Simulation summary

compound	space group	method	remark	result
CsLaTe2	R-3m	r²SCAN+rVV10	-	ΔE_rxn for Te(s) release 2.93 eV per Te atom; mass of tellurium liberated in step 1 relative to initial sample mass 12.1 %
SnGeTe2	R-3m	r²SCAN+rVV10	the crystal is unstable	ΔE_rxn for Te(s) release -0.01 eV per Te atom